Calculated properties

Q: What does r2SCAN+rVV10 give for XeF$_{2}$ on rutile TiO$_{2}$(110) with a fluorinated surface of 5.2 terminal and 5.2 bridging F per nm² (intact molecule, surface coverage 0.87 nm^-2) (remark: the surface is metastable, as it has a lower form)?
A: The closest-contact distance between adsorbate F and surface Ti atoms not bonded to each other is 3.41 Å and the largest Xe-F bond length change, adsorbed minus free molecule is 0.015 Å.